First-principles data

La₃AlO in Pm3̄m
functional: r2SCAN
atomic volume: 25.5 Å³/atom

ordered Al₀.₂₅Ga₀.₇₅P in P3m1
functional: r2SCAN
atomic volume: 20.3 Å³/atom

MgCd3S2Se2 in R3m
functional: vdW-DF3-opt1
atomic volume: 26.1 Å³/atom

ordered In₀.₅Al₀.₅P₀.₇₅Sb₀.₂₅ in Cm
functional: PET-OMat-S (machine-learned potential)
atomic volume: 25.5 Å³/atom

YCuOSe in P4/nmm
functional: r2SCAN
atomic volume: 16.4 Å³/atom

ordered CaSi₀.₅Ge₁.₅O₅ in P1̄
functional: PBEsol
atomic volume: 11.0 Å³/atom

Ti₃Ni₂In in P4/mmm
functional: r2SCAN
atomic volume: 15.2 Å³/atom

Zn₃S₂Te in Imm2
functional: LDA
atomic volume: 21.3 Å³/atom

ordered AuGa₀.₅Al₀.₅O₂ in P6̄m2
functional: vdW-DF-cx
atomic volume: 11.6 Å³/atom

WTeO6 in R-3
functional: r2SCAN
atomic volume: 12.2 Å³/atom

ScGaWO₆ in P3̄1c
functional: r2SCAN
atomic volume: 10.8 Å³/atom

ordered Mg₀.₅Hg₀.₅SnP₂ in I4̄, under uniaxial strain of +0.8% in the [001] direction
functional: r2SCAN
atomic volume: 25.3 Å³/atom

LuSc₃B₈ in P6/mmm
functional: PBEsol
atomic volume: 10.1 Å³/atom

Rb₂MgCl₂Br₂ in I4/mmm
functional: r²SCAN+rVV10
atomic volume: 29.9 Å³/atom

Na2LiRhH6 in P-3m1, -0.8% biaxial strain in the (0001) plane
functional: AM05
atomic volume: 11.6 Å³/atom

ZrV₃C₄ in Pmm2
functional: PBEsol
atomic volume: 12.2 Å³/atom

Cd₂HgSe₃ in Imm2
functional: PET-OMat-S (machine-learned potential)
atomic volume: 30.2 Å³/atom

Au₃SeF₂ in Immm
functional: HSE06
atomic volume: 18.7 Å³/atom

LaScPt2 in Amm2
functional: HSE06
atomic volume: 22.0 Å³/atom

VNi₆Bi in P4/mmm, under biaxial strain of -1% in the (001) plane
functional: HISS
atomic volume: 11.9 Å³/atom

Ag₃Tl₂BiO₆ in C2/m
functional: PBEsol
atomic volume: 16.8 Å³/atom

MgZn2Ge3As6 in C2
functional: r2SCAN
atomic volume: 23.2 Å³/atom

NbMoB₂ in Amm2
functional: r²SCAN+SOC
atomic volume: 10.8 Å³/atom

CsN₃ in P4/mmm
functional: MS0
atomic volume: 23.2 Å³/atom

AgPtPd₂ in P4/mmm
functional: r2SCAN
atomic volume: 15.5 Å³/atom

ZrRhPdAu in Pmmm, under uniaxial strain of -0.8% in the [010] direction
functional: r²SCAN+SOC
atomic volume: 16.2 Å³/atom

Sn₃Ge₄C in P3m1
functional: r²SCAN+D3(BJ)
atomic volume: 23.7 Å³/atom

Na2PbHgCl6 in R3, -0.75% uniaxial strain along [1-100]
functional: PBEsol
atomic volume: 26.6 Å³/atom

ordered Hf₀.₅Zr₀.₅SeTe in P6̄m2
functional: rVV10
atomic volume: 28.6 Å³/atom

BeCd₂Zn₅S₈ in R3m
functional: MACE-MPA-0 (machine-learned potential)
atomic volume: 20.9 Å³/atom

CuAu₂AsSe₄ in I4̄2m
functional: r2SCAN
atomic volume: 24.2 Å³/atom

MgPt in P4/mmm
functional: r2SCAN
atomic volume: 15.5 Å³/atom